First-principles data

[HSE] PbZr2O2 in I4/mmm: magnetization M = 0.0 μ_B/atom
[r²SCAN] In2MgLi5 in R-3m: magnetization M = 0.0 μ_B/atom
[r²SCAN] TiZnLa2O6 in P21/c: magnetization M = 0.0 μ_B/atom
[r²SCAN0] Ba2YTaO6 in I4/m: magnetization M = 0.0 μ_B/atom
[r²SCAN] InAsO3 in Pnma: magnetization M = 0.0 μ_B/atom
[r²SCAN+U] V3IrO9 in C2/c: magnetization M = 0.0 μ_B/atom
[r²SCAN] SrAg2Se2 in P-3m1: magnetization M = 0.0 μ_B/atom
[r²SCAN] ZnSr4 in Cmcm: magnetization M = 0.0 μ_B/atom
[r²SCAN] GaSr2GeP in P21/m: magnetization M = 0.0 μ_B/atom
[r²SCAN] Zn2PrP2 in P-3m1 (remark: 4f moments left out): magnetization M = 0.0 μ_B/atom
[r²SCAN] Al3RuSc4 in Im-3m: magnetization M = 0.0 μ_B/atom
[HSE] Cs2HfS3 in Cmcm: magnetization M = 0.0 μ_B/atom
[r²SCAN] Ga2Ca2S5 in Pbca: magnetization M = 0.0 μ_B/atom
[HSE] WSb14O24 in P1: magnetization M = 0.0 μ_B/atom
[r²SCAN+U] LiNi3AlO5 in C2/m: magnetization M = 0.0 μ_B/atom
[r²SCAN] NiBF5 in C2/c: magnetization M = 0.0 μ_B/atom
[r²SCAN] Er3Ni2Ga4 in P-6 (remark: 4f moments left out): magnetization M = 0.0 μ_B/atom
[r²SCAN] Ni2ThB2 in I4/mmm: magnetization M = 0.0 μ_B/atom
[r²SCAN] Mg2TeO5 in C2/c: magnetization M = 0.0 μ_B/atom
[r²SCAN] antiperovskite PbCa3O: magnetization M = 0.0 μ_B/atom
[r²SCAN] Al2GaNa4Si3O12Cl in Cc: magnetization M = 0.0 μ_B/atom
[r²SCAN+D4] ThH2I2 in R-3m: magnetization M = 0.0 μ_B/atom
[r²SCAN+rVV10] HgBaO2 in R-3m: magnetization M = 0.0 μ_B/atom
[rev-vdW-DF2] CuHfSiAs in P4/nmm: magnetization M = 0.0 μ_B/atom
[HSE] Zn2SrAs2 in P-3m1: magnetization M = 0.0 μ_B/atom
[r²SCAN+U] CrScAsO6 in Cc: magnetization M = 0.2 μ_B/atom
[GGA-PBEsol] LaCa3Ge2 in Pmc21: magnetization M = 0.0 μ_B/atom
[B3LYP] CuAu-I ordered GaInAs2 in P-4m2: magnetization M = 0.0 μ_B/atom
[r²SCAN+rVV10] BeCd3Te4 in I-42m: magnetization M = 0.0 μ_B/atom
[r²SCAN+rVV10] Sr3GaP3 in Cmce: magnetization M = 0.0 μ_B/atom
[r²SCAN] CsSi3As3 in Pbam: magnetization M = 0.0 μ_B/atom
[r²SCAN] Fe4CoGa in P4/mmm: magnetization M = 2.0 μ_B/atom